crystal	space group	case	method	result
kermesite (OS$_{2}$Sb$_{2}$)	-	Sb$_\text{S}$, site 2i at 0.49 0.31 0.2, in the growth that favours it most	r2SCAN+rVV10 with HSE06 band edges	formation energy (E$_{F}$ = E$_{g}$/2) 1.12 eV
(101) Rh$_{4}$Sn$_{3}$Sr$_{2}$Y surface	P$\bar{4}$m2	outermost layer Sr, subsurface YRh	DFT-r2SCAN	work function Φ 2.61 eV